PBE+D3(BJ) gives cubic Rb₂Se a formation energy of -1.1 eV per atom.

optB86b-vdW gives the (001) facet of CaC2-type BaO₂ (13.5 Å film) (remark: doubtful: it includes the strain energy of another functional's geometry) a surface energy of 0.5 J/m².

PBE0 gives a nanosheet of tolbachite (CuCl₂) (C2/m) (2 layers) a largest spin moment on one atom of 0.655 μB.

DFT-PBEsol predicts that the (010) facet of NiTi (P2₁/m) (9.9 Å film) has a density of states within about 0.2 eV of the Fermi level of 0.996 states/eV per atom.

DFT-PBE predicts that the Fe_Ni defect in MnP-type NiSi (12.5% Fe) has a lattice constant a of 5.293 Å, a lattice constant b of 3.170 Å, a lattice constant c of 5.794 Å, a mean distance from the doped site to its 10 nearest neighbours of 2.484 Å and a change in volume per atom of -0.550 %.

optB86b-vdW predicts that TaCo2Ag (P4/mmm) has a density of states within about 0.4 eV of the Fermi level of 0.410 states/eV per atom.

r²SCAN+D4 predicts that the (100) facet of θ-Al₂O₃ (C2/m) (11.5 Å film) has a calculated smallest direct gap of 5.365 eV. As measured, bulk Al2O3 (sapphire, R-3c) has a band gap of 9.25 eV.

r²SCAN+SOC gives the (11-20) facet of WTi₃C₄ (R-3m) (7.7 Å film) (remark: doubtful: it includes the strain energy of another functional's geometry) a surface energy of 3.5 J/m².

DFT (LDA) gives a nanosheet of BiSbSe₂I₂ (Pmc2₁) (1 layer) an electron affinity of 4.5 eV.

DFT (LDA) gives the (010) facet of Ta₂O₅ (Cmmm) (19.4 Å film) a calculated band gap of 0.9 eV. As measured, bulk Ta2O5 (phase not stated) has a band gap of 4.2 eV (300 K).

DFT (LDA) gives rock salt ScN a density of states within about 0.2 eV of the Fermi level of 0.034 states/eV per atom.

DFT-r2SCAN gives the Nb_W defect in WTiSiGe (Pmm2) (1 in 8) a substitution energy of -0.8 eV.

DFT-PBEsol predicts that the Ge_Al defect in Co₂FeAl (P4/mmm) (25% Ge) has a density of states within about 0.4 eV of the Fermi level of 0.497 states/eV per atom, a spin polarisation near the Fermi level of -18.90 %, a net spin moment of the cell of 20.84 μB and a largest spin moment on one atom of 2.869 μB.

DFT-PBEsol predicts that the V_O⁰ defect in O3-NaScO₂ (28-atom cell) has a mean outward shift of the defect site's first shell of neighbours of 0.052 Å and a largest shift of a host atom of 0.053 Å.

DFT-HSE06 predicts that the (010) surface of Ge5STe4 (Cm) (8.1 Å film) has a calculated band gap of 1.0 eV.

DFT-PBE predicts that the Pb_Al defect in YAl₂ (Fd-3m) (1 in 16) has a density of states within about 0.4 eV of the Fermi level of 0.465 states/eV per atom.

revTPSS gives ordered InBr₀.₅Cl₀.₅ (Pm) (remark: doubtful: it includes the strain energy of another functional's geometry) an energy of mixing from InBr and InCl in the Cmcm structure of 6.872 meV/atom.

GFN1-xTB (tight binding) gives the V_S⁰ defect (site 4 of 4) in TiMo₃S₈ (P-6m2) (36-atom cell) a density of states within about 0.4 eV of the Fermi level of 0.264 states/eV per atom.

DFT-r2SCAN predicts that As substituting for S (site 3 of 3) in Hf2S3Se (P3m1) (1 in 12) (remark: doubtful: it includes the strain energy of another functional's geometry) has a substitution energy of 2.8 eV.

HSE06@PBE predicts that the (001) facet of LiAlO₂ (P4₁2₁2) (4.7 Å film) has a calculated band gap of 5.1 eV.

PW91 gives the (010) facet of W₂Co₂BP (Pmn2₁) (11.7 Å film) (remark: doubtful: it includes the strain energy of another functional's geometry) a surface energy of 2.5 J/m².

DFT-PBE gives the (11-20) facet of CdZnNF (P3m1) (6.8 Å film) an ionization energy of 4.9 eV.

PET-OMAD-S (machine-learned potential) gives the (11-20) facet of HfWN₂ (P-6m2) (3.7 Å film) a surface energy of 1.4 J/m².

DFT-r2SCAN predicts that the (10-11) facet of Sn₄As₃ (R-3m) (10.7 Å film) has a work function of 4.5 eV.